Calculated properties

wurtzite zinc telluride(11-20) surface, thickness t = 6.5 Å by HSE06@PBE => electron affinity 3.2 eV [experimental value: ZnTe (zincblende, F-43m): electron affinity 3.53 eV (300 K)]
thorium(IV) chloride(110) surface [I4₁/amd], thickness t = 11.9 Å by PBEsol => ionization potential 8.1 eV